According to MACE-MPA-0 (machine-learned potential), Ga₂InSb₃(010) in Cmc2₁ (11.4 Å film) has a surface energy per unit area of 0.35 J/m^2.

At the HSE06 level, MnPdTe₄(010) in C2/m (4.0 Å film) (remark: doubtful: it includes the strain energy of another functional's geometry) shows a surface energy per unit area of 0.31 J/m^2.

At the HISS level, Sc₃Si₂Zn₄(101̄0) in P6̄2m (22.2 Å film) (remark: doubtful: it includes the strain energy of another functional's geometry) shows a surface energy per unit area of 1.60 J/m^2.

At the LDA level, BiGaTe₂(101̄0) in R3̄m (5.1 Å film) (remark: doubtful: it includes the strain energy of another functional's geometry) shows a surface energy per unit area of 0.44 J/m^2.

At the r²SCAN+rVV10 level, Ni₄Si(110) in I4/m (3.8 Å film) shows a surface energy per unit area of 3.01 J/m^2.

According to PBEsol, BiCaLi(100) in Pnma (11.5 Å film) (remark: doubtful: the cell's symmetry or starting geometry may have kept it from a lower structure) has a surface energy per unit area of 0.90 J/m^2.

According to HSE06, Mg₂PdY(001) in Cmcm (12.4 Å film) (remark: doubtful: it includes the strain energy of another functional's geometry) has a surface energy per unit area of 0.96 J/m^2.

According to HSE06, AsAu₂RbS₄(100) in I222 (9.3 Å film) has a surface energy per unit area of 0.24 J/m^2.

According to HSE06, CaFeNiSi₂(100) in I4̄m2 (5.8 Å film) (remark: doubtful: it includes the strain energy of another functional's geometry) has a surface energy per unit area of 1.04 J/m^2.

According to WC, Co₂NiRu₂Si₁₀(100) in C2/m (9.1 Å film) (remark: doubtful: it includes the strain energy of another functional's geometry) has a surface energy per unit area of 2.13 J/m^2.

At the HSE06 level, Ag₅HfMg₄(101) in P4/mmm (12.5 Å film) (remark: doubtful: it includes the strain energy of another functional's geometry) shows a surface energy per unit area of 1.15 J/m^2.

At the HSE06 level, HfMgSb(001) in P4/nmm (14.7 Å film) (remark: doubtful: it includes the strain energy of another functional's geometry) shows a surface energy per unit area of 0.60 J/m^2.

At the HISS level, Mo₂NiRu(100) in I4/mmm (7.6 Å film) (remark: doubtful: it includes the strain energy of another functional's geometry) shows a surface energy per unit area of 3.30 J/m^2.

At the HISS level, Cu₂P₂Sn(101̄1) in P3̄m1 (11.8 Å film) (remark: doubtful: it includes the strain energy of another functional's geometry) shows a surface energy per unit area of 0.49 J/m^2.

According to r2SCAN, the (001) surface of Pd4Au in Immm (20.8 Å film) has a surface energy per unit area of 1.86 J/m^2.

At the GAM level, Al₂Ru₃Ti(110) in P4/mmm (8.5 Å film) (remark: doubtful: it includes the strain energy of another functional's geometry) shows a surface energy per unit area of 2.73 J/m^2.

According to HSE06, Au₅GeZn₄(110) in P4/mmm (9.1 Å film) (remark: doubtful: it includes the strain energy of another functional's geometry) has a surface energy per unit area of 0.65 J/m^2.

At the SG4 level, B₄YZr(112̄0) in P6/mmm (9.6 Å film) (remark: doubtful: it includes the strain energy of another functional's geometry) shows a surface energy per unit area of 3.17 J/m^2.

At the HSEsol level, Ti₂V₄W₃(112̄0) in P3̄m1 (8.7 Å film) (remark: doubtful: it includes the strain energy of another functional's geometry) shows a surface energy per unit area of 2.88 J/m^2.

At the HSE06 level, the (100) surface of SrAuBi2 in P4/nmm (4.7 Å film) (remark: doubtful: it includes the strain energy of another functional's geometry) shows a surface energy per unit area of 0.40 J/m^2.

At the PBEsol level, BCuSSe(010) in Cc (7.2 Å film) shows a surface energy per unit area of 0.43 J/m^2.

At the WC level, BeCl₃Rb(010) in Cmc2₁ (20.6 Å film) (remark: doubtful: it includes the strain energy of another functional's geometry) shows a surface energy per unit area of 0.09 J/m^2.

At the PBEsol level, Mo₃V(110) in Fm3̄m (4.4 Å film) shows a surface energy per unit area of 3.10 J/m^2.

According to HISS, the (100) surface of AcHO2 in P21 (8.5 Å film) (remark: doubtful: it includes the strain energy of another functional's geometry) has a surface energy per unit area of 0.52 J/m^2.